Computed values

According to DFT-LDA, SrSiN2 (space group I-42d) has an electron effective mass m* of 1.03 m₀.

At the rVV10 level, OsGaOCl4 (space group C2/m) shows an atomic volume of 21.1 Å3/atom.

According to r2SCAN meta-GGA, InGa2AlN2As2 (space group Pm) has a formation energy of -0.27 eV/atom.

At the r2SCAN meta-GGA level, Sc2ZnO4 (space group R3m) shows a static relative permittivity of 19.4.

According to r2SCAN meta-GGA, Tl2PtBr5F (space group I4mm) (remark: without LO-TO splitting) has a highest optical phonon frequency at Γ of 507 cm-1.

According to DFT-LDA, AlN (space group P63/mmc) has an energy difference ΔE with respect to the wurtzite phase of 266.3 meV per atom.

According to PET-OMAD-S (machine-learned potential), W4Mo (space group Fmmm) (+0.8% strain applied along the [010] axis) has a lowest optical phonon frequency at Γ (imaginary shown as negative) of 73.05 cm-1.

According to r2SCAN+rVV10, SnSeS4 (space group P2/m) has an atomic volume of 22.2 Å3/atom.

According to DFT (PBEsol), ZrC (space group P6/mmm) has a lowest optical phonon frequency at Γ (imaginary shown as negative) of 144.3 cm-1.

At the B3PW91 level, Tl2PdHgCl6 (space group C2/m) (+3% shear strain between [001] and [010]) shows a computed direct band gap of 3.248 eV.

According to PET-OMAD-S (machine-learned potential), TiMo2Ru3 (space group P4/mmm) has a C44 of 112.9 GPa, a VRH Poisson's ratio of 0.333, a longitudinal wave speed c_L in a polycrystal of 6.111 km/s, an aggregate shear-wave velocity V_S of 3.061 km/s and an elastic Debye temperature θ_D of 421.5 K.

At the rVV10 level, Al4Se4BrClI2 (space group P1) shows a formation energy of -1.04 eV/atom.